Simulation summary

| Compound | Symmetry | Case | measured | Functional | Remark | Result |
|---|---|---|---|---|---|---|
| Fr2CsCuF6 | Fm-3m | on the lattice of Fr2CsAgF6 | - | LDA | - | magnetization M 0.20 μ_B/atom |
| intermetallic La2Ti4PdRh3 | Amm2, orthorhombic | - | - | TPSS | - | DOS within ~0.4 eV of E_F 0.902 states/eV per atom |
| PbSi3CGe3 | Pmm2 | - | - | GGA-PBEsol | - | Θ_D (elastic) 376.1 K |
| GaAlNP | P3m1 | +1.5% uniaxial strain along [0001] | - | r²SCAN | without LO-TO splitting | highest-frequency Γ mode without LO–TO splitting 662 cm⁻¹ |
| AsCaH | P2_1/m, monoclinic | - | - | PBEsol+D3 | without LO-TO splitting | highest-frequency Γ mode without LO–TO splitting 1806 cm⁻¹ |
| CdBe2S2Se | Imm2 | - | - | r²SCAN | doubtful | hole eff. mass (directional harmonic avg.) 0.777 m_e |
| V2Co3Ni | Cmmm | - | - | LDA | - | DOS within ~0.2 eV of E_F 1.158 states/eV per atom |
| GeLiNO | Pmmn, orthorhombic | - | - | SCAN+rVV10 | doubtful: the cell isn't fully relaxed | atomic volume 8.6 Å³ per atom |
| Sr2AuAs (strontium gold arsenide) | R3m, rhombohedral | - | - | GW (G0W0 from r2SCAN) | - | computed lowest direct bandgap 0.972 eV |
| intermetallic TaCu3 | Fm-3m, cubic | - | - | GGA-PBEsol | - | DOS within ~0.2 eV of E_F 0.358 states/eV per atom; Fermi-surface average of v_F 4.591 10⁵ m/s; G_Hill 51.94 GPa; Young's modulus (Voigt–Reuss–Hill average) 143.1 GPa; Hill-averaged Poisson ratio 0.378 |
| ordered AlP0.2Sb0.8 | R3m, rhombohedral | - | - | r²SCAN | - | average electron effective mass 0.18 m_e |
| lime (calcia) | - | - | a = 4.811 Å, density = 3.4 g/cm³ (lime, cubic) | r²SCAN | - | cell length a 4.809 Å; theoretical density 3.349 g cm⁻³; mean nearest-neighbour (NN) spacing 2.405 Å; shortest distance between calcium and a neighbouring atom 2.405 Å |
| KH2N | P21/m | - | - | HSE | - | computed band gap 3.73 eV |
| HfLiNO | Pmmn, orthorhombic | - | - | r²SCAN | doubtful: two programs disagree under PBEsol; without LO-TO splitting | highest-frequency Γ mode without LO–TO splitting 633 cm⁻¹ |
| SrLa2SnO6 (strontium lanthanum tin oxide) | R-3, rhombohedral | under uniaxial strain of -4.5% in the [11-20] direction | - | r2SCAN+SOC | - | atomic volume 15.4 Å³ per atom |
| Se3Sn3Te5Zr | P1, triclinic | - | - | rev-vdW-DF2 | - | computed band gap 0.00 eV |
| HfTe3 | P21/m | - | - | HSE06+D3(BJ) | - | formation enthalpy -0.79 eV/atom |
| Cd2ZnTe3 | P3m1 | +1% biaxial strain in the (0001) plane | - | Stillinger-Weber (force field) | - | atomic volume 32.3 Å³ per atom |
| W2ZnO4 | Fd-3m | -1.5% biaxial strain in the (111) plane | - | GGA-PBEsol | - | DOS within ~0.4 eV of E_F 0.397 states/eV per atom; strain energy 1.628 meV atom⁻¹; average in-plane stress (tensile positive) -1.462 GPa |
| V3Te2 (vanadium telluride) | I4/mmm, tetragonal | - | - | HSE06+D3(BJ) | - | elastic stiffness constant C33 137.7 GPa; elastic stiffness constant C44 8.38 GPa; Hill-averaged Poisson ratio 0.342 |
| L21 Co2GaTa | - | -2.4% (001) biaxial strain | - | PET-OMat-S (machine-learned potential) | - | strain energy 6.576 meV atom⁻¹; average in-plane stress (tensile positive) -1.771 GPa |
| ordered BeCd0.5Zn0.5O2 | P3m1, trigonal | - | - | r²SCAN | - | formation enthalpy -1.94 eV/atom |
| NbO10P2Sb | P4mm, tetragonal | +1.6% (001) biaxial strain | - | PET-MAD-S 1.6 (machine-learned potential) | - | atomic volume 12.0 Å³ per atom |
| ScInGa2N4 | P3m1 | at 3 GPa | - | PET-OMat-S (machine-learned potential) | - | atomic volume 13.3 Å³ per atom |